DFT results

Calculations on Ga5CoLu (P4/mmm) with r2SCAN yield a density of electronic states g(E) within roughly 0.4 eV on either side of the Fermi level of 0.283 states/eV per atom.
Calculations on a neutral missing Zr atom (11-fold site) in Ni2In-type AlZr2 (supercell size: 36 atoms) with PBEsol yield a density of electronic states g(E) within roughly 0.4 eV on either side of the Fermi level of 0.973 states/eV per atom.